Calculated properties

Q: What does TASK give for substitutional C on the Si site near the SiO$_{2}$/4H-SiC(11-20) interface (2.3 Å on the 4H-SiC side of interface 1) (remark: one site in one model; shallow levels aren't counted)?
A: The stable charge across the gap of 4H-SiC is 0.00 e.